- PdSi (Pnma), free-standing 0.57 nm diameter [010] nanowire, Pd3Si3 per period, 6 atoms in total: RPBE on rescaled r2SCAN geometries computed energy gap 0.08 eV; vs measured: undoped PdSi (B31, Pnma): band gap 0 eV (a metal, no gap)
- CdS (F-43m): r2SCAN meta-GGA (remark: on a k-mesh that may miss the band edges) computed energy gap 1.54 eV; vs measured: band gap 2.42 eV (sphalerite, 298 K)
- WS2 (P6_3/mmc), 2H structure, tensile strain applied along [2-1-10], other strain components free to relax: r2SCAN+rVV10 (remark: on a k-mesh that may miss the band edges) computed band-gap energy at 0% tensile elongation 1.15 eV, computed band-gap energy at 1% tensile elongation 1.14 eV, computed band-gap energy at 2.5% tensile elongation 1.11 eV, computed band-gap energy at 5% tensile elongation 0.87 eV, computed band-gap energy at 7.5% tensile elongation 0.66 eV, computed band-gap energy at 10% tensile elongation 0.50 eV
- LiF (Fm-3m), tensile loading in the [111] direction, uniaxial stress state: HSE06 on r2SCAN geometries (remark: past the first instability in r2SCAN; on a coarse k-mesh that may miss the band edges) band gap at the r2SCAN maximum stress 6.50 eV
- GaSb (F-43m), pulled along [100] under a steady isostatic pressure of 4 GPa, otherwise free to deform, stress and strain zeroed after pressurization: r2SCAN meta-GGA (remark: on a coarse k-mesh that may miss the band edges) band gap at the r2SCAN maximum stress 0.00 eV
- MoSe2 (P6_3/mmc), cleavage on the (0001) plane, polytype: 2H, plane spacing at the cut: 3.24 Å, termination: Se on each face: r2SCAN+rVV10 (remark: on a k-mesh that may miss the band edges) computed bandgap at a rigid opening displacement of 0.15 Å 1.01 eV, computed bandgap at a rigid opening displacement of 0.3 Å 1.02 eV, computed bandgap at a rigid opening displacement of 0.45 Å 1.04 eV, computed bandgap at a rigid opening displacement of 0.6 Å 1.05 eV, computed bandgap at a rigid opening displacement of 0.67 Å 1.05 eV, computed bandgap at a rigid opening displacement of 0.8 Å 1.06 eV
- AlAs (F-43m), shear plane (111), shear direction [11-2], constant isotropic confining pressure 8 GPa, all other stresses relaxed, stress and strain zeroed after pressurization: r2SCAN meta-GGA (remark: on a coarse k-mesh that may miss the band edges) band gap at the r2SCAN maximum stress 0.00 eV
- C (Fd-3m), cleavage through a sheet of interstitial Li in the (111) plane, lithium sheet concentration 4.56/nm², equivalent to 1 in every 4 primitive planar cells, neutral supercell, to be split at an interlayer distance of 1.54 Å, Li in the still intact crystal: r2SCAN meta-GGA (remark: on a k-mesh that may miss the band edges) computed bandgap with any defect states taken into account 0.00 eV